Simulation summary

Formula & Space group & Case & Method & Formation enthalpy [eV] \\
\hline
BaBiHfSb & R3m, no. 160 & neutral Ba on the Hf site (Ba_{Hf}), vs. pure elements, 28 atoms/cell & PBE & -0.2 \\